First-principles data

PBEsol run on zirconium tungsten nitride (Zr₃WN₆) (Cmc2₁, #36), neutral Ar interstitial, supercell size: 40 atoms, reference: pure elements finished: formation enthalpy = 7.20 eV
rVV10 run on Sn₃Ti₂SSe₉ (P1, #1), neutral missing Se atom (site 7 of 9), supercell size: 30 atoms, reference: pure elements finished: formation enthalpy = 0.75 eV